Simulation summary

Within HSE06 hybrid DFT, the (110) Pd2AuCu3 surface (space group P4/mmm) (8.6-Å-thick slab) (remark: doubtful) is found to have a work function of 4.9 eV.